{"formula": "CdO", "sg": "Fm-3m", "xc": "r2SCAN meta-GGA", "rigidity modulus [GPa]": 53.5, "elastic modulus [GPa]": 143}
{"formula": "Nb2Mn3Ni", "sg": "P63/mmc", "xc": "r2SCAN meta-GGA", "rigidity modulus [GPa]": 94, "elastic modulus [GPa]": 228}
{"formula": "Al2IrO6", "sg": "Pnnm", "xc": "r2SCAN meta-GGA", "rigidity modulus [GPa]": 103, "elastic modulus [GPa]": 257}
{"formula": "VRh8", "sg": "I4/mmm", "xc": "r2SCAN meta-GGA", "rigidity modulus [GPa]": 157, "elastic modulus [GPa]": 396}